Within HSE06 hybrid DFT, LaAlN2 (P21/c) is found to have a computed minimum direct band gap of 3.73 eV and a computed fundamental gap including spin–orbit effects of 3.58 eV.
Within HSE06 hybrid DFT, Sr3Sn2Se5 (P-1) is found to have a computed bandgap of 1.72 eV.
Ca4CdO5 (C2/m) was studied in HSEsol, where its magnetization M equals 0.00 μB/atom.
Within r2SCAN+rVV10, Cd3BeTe4 (P-43m) is found to have a calculated density of 5.69 g cm⁻³, a formation energy ΔE_cp relative to the most competing phases of 29 meV/atom and a cohesive energy of 2.69 eV per atom.